{"compound": "α-Al2O3", "space_group": "R-3c", "system": "Ca on Al's site next to Zr on Al's site, charge +2, spin 1, about C1 symmetry, nucleus: Al with 6 O at 1.79 to 2.16 Å, 2.16 Å from the atom with the most spin", "method": "r2SCAN on HSE06 geometries", "quadrupole coupling eQVzz/h of ²⁷Al [MHz]": -7.01, "net spin on the atom (in its Voronoi cell) [electrons]": -0.005}
{"compound": "wurtzite AlN", "space_group": "P6₃mc", "system": "germanium incorporated on the aluminum sublattice adjacent to a vacancy on the nitrogen sublattice (GeAl–VN), charge -3, spin 1/2, about Cs symmetry, nucleus: Al with 4 N at 1.81 to 1.94 Å, 3.27 Å from the atom with the most spin, mean of 2 alike", "method": "PBEsol on HSE06 geometries", "quadrupole coupling eQVzz/h of ²⁷Al [MHz]": -9.59, "net spin on the atom (in its Voronoi cell) [electrons]": 0.000}